{"compound": "Fe2CoNi", "space_group": "P4/mmm", "method": "DFT-r2SCAN", "density of states N(E) averaged over approximately EF ± 0.2 eV [states/eV per atom]": 0.946, "average Fermi velocity [10⁵ m/s]": 3.240, "electron spin polarization in an energy window around EF [%]": -71.37, "largest on-site spin moment [Bohr magnetons]": 3.081}